Computed values

[LAK on r²SCAN geometries] a-InGaZnO4 at a low density of 4.75 g/cm³, In atom (bonded to 5 O; 3.81 Å from the defect) at an O vacancy holding two H (charge 0; as two H on metals; the missing O was bonded to 2 In and 1 Zn; nearest metals In at 2.1 Å, In at 2.5 Å, Zn at 2.5 Å, Zn at 2.6 Å and Zn at 3.7 Å) (remark: such values missed their lab check, which had only other elements; a learned potential made the glass): ¹¹⁵In quadrupole coupling C_Q (eQV_zz/h) = 222 MHz